DFT results

compound, case, functional, theoretical minimum vertical band gap [eV]
RbScS2, "(11-20)-oriented film, thickness of about 10 Å, with substitution of the outermost Rb by Na", hybrid DFT (HSE06), 2.567